At the DFT-r2SCAN level, MgRuCuSn [F-43m] shows a frequency of the lowest Γ-point optical mode (negative values denote imaginary frequencies) of 118.7 cm^-1, a λ of 0.441 and an electron mean free path (EMFP) at 300 K of 6.907 nm.
According to evGW0@r²SCAN, rhombohedral InGa2BP4 [R3m, No. 160] (+1% biaxial strain in the (0001) plane) has a calculated band-gap energy of 0.9 eV.
According to TM, KFeO6Cl [P312] (remark: doubtful) has an electron effective mass m* of 6.39 mₑ.
At the AM05 level, tetragonal Zr2AgAl [P4/mmm, No. 123] (+1.5% uniaxial strain along [110]) shows a volume per atom of 19 Å3/atom.